First-principles data

| Crystal | Symmetry | Case | Functional | Remark | Result |
|---|---|---|---|---|---|
| monoclinic Ba2Mg4NiPt | Pm | - | HSE06 | - | density of states within about 0.4 eV of the Fermi energy 0.476 states/eV per atom |
| hexagonal Cr2GeN | P63/mmc | - | HSE06 | - | highest spin magnetic moment among all atomic sites 2.982 μB |
| tetragonal SScY | P4/nmm | - | PBEsol | - | bulk modulus K 87 GPa |
| monoclinic Fe4Ge5Si3 | C2 | - | r2SCAN | - | computed smallest direct gap 0.417 eV |
| tetragonal CoTa4Ti5 | P4/mmm | - | HSE06 | - | density of states within about 0.2 eV of the Fermi energy 0.962 states/eV per atom |
| NiAs-type MoN | - | - | MGGAC | - | density of states within about 0.2 eV of the Fermi energy 0.461 states/eV per atom; average vF 7.023 10⁵ m/s |
| orthorhombic GaRhSc | Pnma | - | MACE-MPA-0 (machine-learned potential) | - | lowest zone-centre optic mode frequency (negative when imaginary) 67.94 cm^-1 |
| monoclinic Ca2GeSe8SnSr4 | C2/m | +3.6% shear, axes [001] and [010] | TASK | - | computed electronic band gap 2.43 eV |
| GeV2C2Sn | I-4m2 | - | PBEsol | - | cell volume per atom 15.9 Å^3/atom |
| triclinic C10H5Cl2NO2 | P-1 | at p = 2 GPa | HSE06+D3 | - | computed smallest direct gap 3.727 eV |
| cubic CuTi3 | Pm-3m | ε_biax = -1% in the (110) plane | rSCAN | - | computed electronic band gap 0.00 eV |
| trigonal AgF3Li2 | P-3m1 | at p = 1.5 GPa | HSE06 | - | a-axis length 2.933 Å; unit cell dimension c 8.031 Å; D_calc 4.959 g/cc; mean distance to the closest neighbouring atom 2.095 Å; smallest first-neighbour distance of fluorine 2.017 Å; longest F–neighbour distance in the first coordination sphere 2.038 Å |
| monoclinic C2H8N2 | P21/c | - | LDA | - | computed smallest direct gap 4.707 eV |
| BaCu2SiTe4 | I222 | - | HSE06 | - | computed electronic band gap 0.76 eV |
| Na2Cd2GeSn | P-6m2 | - | HSE06 | - | formation enthalpy -0.07 eV atom⁻¹ |
| orthorhombic FeRh | Pmma | - | PBEsol+SOC | not the ground state | computed electronic band gap 0.00 eV |
| monoclinic HgSeTe4Zn4 | Cm | - | HSE06 | - | formation enthalpy -0.57 eV atom⁻¹ |
| MgCdGe | F-43m | +1.5% uniaxial strain along [111] | PBEsol | - | total energy per atom referenced to zero strain 0.667 meV per atom; uniaxial tensile stress (negative in compression) 0.823 GPa |
| orthorhombic Ag2MgSe4Te | Imma | - | PBEsol | - | cell volume per atom 21.6 Å^3/atom |
| trigonal BeCd3Mg2S6 | P3m1 | - | PET-OMat-S (machine-learned potential) | - | isotropic shear modulus μ (Hill approximation) 15.69 GPa; Hill-averaged Young's modulus 43.07 GPa; single-crystal elastic constant C11 72.92 GPa; single-crystal elastic constant C12 48.57 GPa; single-crystal elastic constant C13 39.76 GPa; single-crystal elastic constant C33 107.8 GPa |
| orthorhombic Al4CuIr2Ni | Amm2 | - | PET-OMat-S (machine-learned potential) | without LO-TO splitting | ω_max(Γ) 373 cm^-1 |
| orthorhombic AgBa2Pd3Zn4 | C222 | - | OFR2 | - | density of states within about 0.2 eV of the Fermi energy 0.496 states/eV per atom |
| rhombohedral Cd2Ga3Zn3 | R32 | ε_biax = +3% in the (0001) plane | HSE06 | doubtful | density of states within about 0.2 eV of the Fermi energy 0.255 states/eV per atom |
| tetragonal GeHfY | P4/nmm | with the lattice vectors of YTiGe | r2SCAN | - | single-crystal elastic constant C33 245.7 GPa; single-crystal elastic constant C44 57.30 GPa; Hill-averaged Poisson ratio 0.301; isotropic aggregate VP 4.745 km s⁻¹; S-wave velocity of the polycrystalline material 2.530 km s⁻¹; Debye temperature ΘD from the average sound velocity 305.1 K |